Simulation summary

Mn2VSn (space group Fm-3m) by DFT (r2SCAN) → Drude plasma energy ħΩ_p 2.90 eV, square root of the mean-square Fermi velocity 5.32 ×10⁵ m/s, interconnect figure of merit ρλ 32.4 ×10⁻¹⁶ Ω m², current spin polarisation P 98 %
Ca3Al2As4 (space group Pnnm) by DFT (r2SCAN) → density-of-states mass of conduction electrons 0.67 m0, electron effective density of states (Nc) at room temperature 1.4e+19 cm⁻³, energy difference between the first and second conduction bands 0.01 eV, effective mass of a hole (m*h) 0.48 m0, mh* (DOS) 0.75 m0, valence-band effective DOS at room temperature 1.6e+19 cm⁻³
monazite SmPO₄ by DFT (r2SCAN) → Vzz at the P nucleus -1.05 ×10²¹ V/m², P quadrupolar asymmetry parameter ηQ 0.39
KNa₂AgBr₄ (space group Cmcm) by r²SCAN+rVV10 → E_form -1.47 eV per atom
SrCr₂PaO₈ (space group I4̄m2) by r²SCAN+U → ⟨V_Bader⟩(Sr) 14.9 Å^3, ⟨V_Bader⟩(Cr) 8.1 Å^3, ⟨V_Bader⟩(Pa) 15.2 Å^3, ⟨V_Bader⟩(O) 15.0 Å^3
CeMgPN (space group R3̄m) by DFT (r2SCAN) → ⟨V_Bader⟩(Ce) 18.2 Å^3, ⟨V_Bader⟩(Mg) 6.1 Å^3, ⟨V_Bader⟩(P) 34.4 Å^3, ⟨V_Bader⟩(N) 15.3 Å^3
TlCuNpS3 (space group Cmcm) by DFT (r2SCAN) → electron mass parallel to the c-axis 1.6 m0, me* along a 2.6 m0, electron effective mass along b 6.6 m0
Ruddlesden–Popper Ba₃Zr₂O₇ by GW (G0W0 from r²SCAN) → computed lowest direct bandgap 5.41 eV, quasi-particle pole strength at the valence band top 0.76, QP weight at the CBM 0.82, computed SOC-corrected band gap 5.19 eV, computed minimum direct band gap with spin-orbit coupling 5.39 eV
SrPd2CuGa4 (space group R-3m) by DFT (r2SCAN) → 4d-projected local density of states at the Fermi level per eV per strontium atom 0.42, 4d-projected local density of states at the Fermi level per eV per palladium atom 0.20, 3d-projected local density of states at the Fermi level per eV per copper atom 0.10, 4s-projected local density of states at the Fermi level per eV per gallium atom 0.050, 4p-projected local density of states at the Fermi level per eV per gallium atom 0.37
Nb₃Al₂ (space group P4/mbm) by DFT (r2SCAN) → mean imaginary dielectric constant ε₂ due to interband transitions at wavelengths of 800 to 2500 nm 34
Ti₆O (space group P3̄1c) by DFT (r2SCAN) → 3d-projected local density of states at the Fermi level per eV per titanium atom 0.58, 2p-projected local density of states at the Fermi level per eV per oxygen atom 0.008
TaPt₂Cu (space group Pmmn) by DFT (r2SCAN) (remark: metallic, and in good metals electrons carry most of the heat) → B/G 2.74, speed of longitudinal sound waves 4.61 km s⁻¹, S-wave velocity VS 2.29 km s⁻¹, vm 2.57 km s⁻¹, Debye temperature (ΘD) 311 K, minimum lattice contribution to the thermal conductivity 0.85 W m⁻¹ K⁻¹